{"formula": "gaseous CrF5", "case": "name: chromium pentafluoride", "xc": "CCSD(T)//ωB97X-D3(BJ)", "remark": "not checked against measurements; a large triples correction", "vertical first electron affinity [eV]": 5.05, "adiabatic electron affinity (AEA) [eV]": 5.50, "first VDE of the corresponding monoanion [eV]": 5.88}